Within r²SCAN+rVV10 on rescaled rev-vdW-DF2 geometries, Ru in place of one Si atom 2.6 Å below the Si/Ti-terminated Ti5Si3(0001) surface (remark: the same calculation in rev-vdW-DF2 missed its lab check on pure metals; the slab may have a lower magnetic state; run without spin, though it may be magnetic; reference state: run without spin, though it may be magnetic) is found to have a segregation energy (from the like site 5.1 Å deep, negative if this site is favored) of -0.39 eV.
Within r²SCAN on r²SCAN+rVV10 geometries, Ta in place of Hf at the 180° domain wall on (100) in polar orthorhombic (Pca21) HfO2 (with the tetragonal pattern reversed and the polar layers in register, charge +1, defect at (0, 0, 0) of the non-polar parent's cell, one defect per 51 Å² of wall, wall moving with oxygen crossing the cation plane) (remark: not checked against measurements) is found to have a barrier for the same area of wall without the defect of 0.090 eV.
cubic intermetallic CoFe (Pm-3m, cubic) (in shear on (112) along [-1-11], other stresses relaxed) was studied in PBEsol, where its distance between the Co-Co neighbours that the load stretches most (at 17.5% shear strain) equals 3.111 Å, its distance between the Co-Co neighbours that the load stretches most (at 19.2% shear strain) equals 3.144 Å and its distance between the Co-Co neighbours that the load stretches most (at 21% shear strain) equals 3.176 Å.
Within optB86b-vdW on r²SCAN geometries, Cr migration by the interstitial mechanism in TiC (Fm-3m) (remark: not checked against measurements) is found to have a migration barrier (in all three dimensions) of 0.63 eV and a solution energy at the highest saddle (against bulk Cr) of 7.22 eV.
Within a mean-field microkinetic model on RPBE//rev-vdW-DF2 (worse than guessing on published processes), three-reactant thermal ALD of rhodium on the Rh(100) facet, with a [RhCl(PF₃)₂]2 dose, then an O₃ dose, then a H₂ dose (doses: 10 Pa for 2 s then 100 Pa for 10 s then 100 Pa for 10 s, with 5 s purges) (remark: this model missed its lab check; saturation is unsure, as dense layers rebuild the surface) is found to have a lowest temperature of the ALD window (scanned from 50 to 400 °C) of 50 °C.
Cs single atom on pristine InSe monolayer, free-standing (where it lands, in a periodic sheet of 64 atoms) was studied in HSE06+rVV10 on r²SCAN+rVV10 geometries (remark: the spin state depends on the k-mesh), where its highest filled level relative to the vacuum (on the atom's side) equals -3.13 eV and its lowest empty level relative to the vacuum (on the atom's side) equals -2.99 eV.
Within r2SCAN, sodium at the zinc position next to sodium at the zinc position in sphalerite (ZnS) (charge 0) (remark: such values missed their lab check, which had only other elements) is found to have an initial-state S 2p binding-energy shift from the perfect crystal (one atom 4.5 Å from the defect's centre) of 0.10 eV, an initial-state S 2p binding-energy shift from the perfect crystal (mean over 2 atoms 4.9 Å from the defect's centre) of 0.39 eV, an initial-state Zn 2p binding-energy shift from the perfect crystal (one atom 5.0 Å from the defect's centre) of 1.02 eV and an initial-state S 2p binding-energy shift from the perfect crystal (one atom 5.3 Å from the defect's centre) of -0.70 eV.
Within r²SCAN ΔSCF on r²SCAN+rVV10 geometries, an Al atom (in AlCl2; bonded to 2 Cl, and to 2 O of the surface) of reacted AlCl3 (split into AlCl2 (on O) and CH3Cl (with CH3 from the slab, with no bond to the surface)) on (101) face of alpha-cristobalite (SiO₂) bearing 4.9 OCH₃ groups per square nanometer (coverage 0.61 per nm²) (remark: its lab check passed, but had no case like this; its calibration, in a metal, may not carry over; other products may be lower) is found to have a core-level Al 2p3/2 binding energy (from the vacuum level of the adsorbate-free surface, calibrated to one measured line) of 79.80 eV.
Within ωB97M-V/SMD//B3LYP-D4, the aqueous cleavage of the Si-H bond of Si(CH3)3-H (a cluster model of hydrogen-rich SiC or SiCO) by F⁻ (3 further explicit waters, etchant at 1 mol/L, associative path) (remark: this method missed its lab check) is found to have a Gibbs energy of the product complex relative to the separated reactants (25 °C) of 4.4 kJ/mol.
Within B3LYP-D4/C-PCM, the third TS of the aqueous Hf(OH)₃-OHf(OH)₃ + H₃PO₄ reaction (Hf-O bond-breaking pathway, cluster model of HfO₂) (1 further explicit water, etchant at 1 mol/L, a path on which the metal first binds the new group; at this point: Hf-O forms) is found to have a Hf-O distance (bond to the leaving group) of 2.141 Å, a magnitude of the imaginary frequency of 79 cm-1, a Hf-O distance (forming bond) of 3.096 Å and an angle between the forming bond and the bond to the leaving group of 75 degrees.
An interstitial platinum atom in c-BN was studied in r2SCAN (remark: the guest may have taken a host atom's site), where its distance from the Pt atom to its nearest neighbour, B (charge +1) equals 1.88 Å, its distance from the Pt atom to its nearest neighbour, B (charge 0) equals 1.86 Å and its distance from the Pt atom to its nearest neighbour, N (charge -1) equals 1.91 Å.
Within optB86b-vdW, anti-aligned bilayer SnS₂ under interlayer sliding (initial stacking AbC AcB, final stacking AbC BaC) (at -4% biaxial strain, sites lettered from the bottom, anions in capitals) (remark: not checked against measurements; this method probably binds layers somewhat too strongly) is found to have an interlayer binding energy of 20.47 meV/Å², a sliding barrier of 14.31 meV per unit cell and a sliding barrier per area of 1.332 meV/Å².
An Al atom (bonded to 3 Cl, and to 2 O of the surface) of intact adsorbed AlCl3 on bare non-crystalline Al₂O₃ (coverage 0.90 per nm²) was studied in r²SCAN ΔSCF on r²SCAN+rVV10 geometries (remark: its lab check passed, but had no case like this; one small patch, and a learned potential made the glass; partly dissociated, with a bond stretched by over 18%; a bond of the surface opens), where its core-level Al 2p3/2 binding-energy shift (relative to the substrate's own line) equals 1.16 eV, its initial-state part of the Al 2p3/2 shift (relative to the substrate's own line) equals 1.16 eV and its final-state (screening) part of the Al 2p3/2 shift (relative to the substrate's own line) equals 0.00 eV.
An interstitial nickel atom in 1T-HfS₂ was studied in HSE06, where its distance from the Ni atom to its nearest neighbour, S (charge +2) equals 2.48 Å, its distance from the Ni atom to its nearest neighbour, S (charge +1) equals 2.27 Å and its distance from the Ni atom to its nearest neighbour, S (charge 0) equals 2.21 Å.
Within HSE06 ΔSCF on r²SCAN+rVV10 geometries, an N atom (bonded to H and 2 C, and to Hf of the surface; donating an H bond to O) of intact adsorbed HNEt2 on hydroxylated monoclinic HfO2(-111), with 2.3 terminal OH and 2.3 bridging OH per nm² (coverage 0.76 per nm²) (remark: its lab check passed, but had no case like this) is found to have a core-level N 1s binding energy (from the vacuum level of the adsorbate-free surface, calibrated to one measured line) of 404.38 eV.
Within a mean-field microkinetic model on rev-vdW-DF2 (worse than guessing on published processes), thermal atomic layer deposition of TiSi on Si-terminated TiSi(210) (cell setting b < c < a) using TiI₄ followed by SiHCl₃ and then H₂ (doses: 10 Pa for 2 s then 100 Pa for 10 s then 100 Pa for 10 s, with 5 s purges) (remark: this model missed its lab check; some by-products' volatility is assumed; no growth of TiSi; that may be false, as this functional puts deposition too far uphill) is found to have a net Si growth per cycle (100 °C) of 0.00 atoms/nm², a net Ti growth per cycle (100 °C) of 0.00 atoms/nm², a net Si growth per cycle (200 °C) of 0.00 atoms/nm² and a net Ti growth per cycle (200 °C) of 0.00 atoms/nm².
Within r2SCAN, H_i in a-In-Sn-Zn-O (In:Sn:Zn = 1:1:1) (150-atom sample no. 3) (remark: a learned potential made the glass; not checked against measurements; the RPA puts such levels lower in energy; the trap may ionise in a larger cell) is found to have a transition level below conduction band (+1/-1, between each charge's most stable site) of -0.62 eV.
Within ωB97M-V without VV10//ωB97X-D3(BJ), gaseous LaCl3(thf) (name: trichloro(tetrahydrofuran)lanthanum) (remark: not checked against measurements) is found to have a mean static electronic polarizability of 20.3 Å³.
An O atom (bonded to 1 Ga and 2 Zn; 2.27 Å from the defect) at an O vacancy (charge +2; the missing O was bonded to 1 In and 3 Zn; nearest metals Zn at 2.2 Å, In at 2.2 Å, Zn at 2.3 Å, Zn at 2.3 Å and In at 2.8 Å) in amorphous In-Ga-Zn oxide (In:Ga:Zn = 5:1:3) was studied in r2SCAN (remark: such values missed their lab check; a learned potential made the glass), where its quadrupole coupling C_Q of ¹⁷O equals 5.46 MHz and its field-gradient asymmetry η equals 0.14.
An O atom (bonded to 4 Zn at 1.91 to 2.03 Å) in amorphous oxide of In and Zn in the atomic ratio 1:5 (defect-free, quenched sample 4) was studied in r²SCAN with semicore states (remark: such values missed their lab check; a learned potential made the glass), where its quadrupole coupling C_Q of ¹⁷O equals 2.69 MHz.
Sc-substituted C54-TiSi₂(131) (one Ti site, 0.6 Å below the Si/Ti-terminated surface) (axes a < b < c) was studied in BEEF-vdW on rescaled rev-vdW-DF2 geometries (remark: the same calculation in rev-vdW-DF2 missed its lab check on pure metals), where its substitution energy (Sc taken from solid Sc, Ti returned to solid Ti) equals 0.21 eV and its segregation energy (from the like site 4.6 Å deep, negative if this site is favored) equals -0.53 eV.
An N atom (bonded to 3 Si at 1.77 to 1.82 Å; 2.9 Å from the defect's centre; 0.9 Å into the 4H-SiC from the interface at the C face (000-1) of 4H-SiC) at interstitial H (charge -1; 0.2 Å into the amorphous SiO2 from the interface at the C face (000-1) of 4H-SiC) in a stack of SiO₂ (nitrided) on SiC (4H polytype, polar planes) was studied in PBEsol ΔSCF on HSE06 geometries (remark: atoms' shifts narrowly missed their lab check; one small model of the interface; atoms move off their sites), where its core-level N 1s binding-energy shift (relative to the same atom without the defect) equals -0.41 eV, its initial-state part of the N 1s shift (relative to the same atom without the defect) equals -0.45 eV and its final-state (screening) part of the N 1s shift (relative to the same atom without the defect) equals 0.04 eV.
Within r²SCAN ΔSCF on r²SCAN+rVV10 geometries, an O atom (bonded to C, and to In of the surface; accepting an H bond from O) of intact adsorbed hexafluoroacetylacetone (enol) on bixbyite In₂O₃ exposing an adsorbate-free (111) plane (coverage 0.56 per nm²) (remark: its lab check passed, but had no case like this) is found to have a core-level O 1s binding energy (from the vacuum level of the adsorbate-free surface, calibrated to one measured line) of 536.74 eV, a core-level O 1s binding-energy shift (relative to the substrate's own line) of 1.80 eV, an initial-state part of the O 1s shift (relative to the substrate's own line) of 0.60 eV and a final-state (screening) part of the O 1s shift (relative to the substrate's own line) of 1.20 eV.
Within optB88-vdW//rev-vdW-DF2, NO adsorbed on Al-terminated Ni2Al3(10-11) (remark: the same calculation in rev-vdW-DF2 missed its lab check on binding energies) is found to have a harmonic free energy of adsorption at 10 Pa (200 °C) of -3.04 eV, a harmonic free energy of adsorption at 10 Pa (300 °C) of -2.77 eV and a harmonic free energy of adsorption at 10 Pa (400 °C) of -2.51 eV.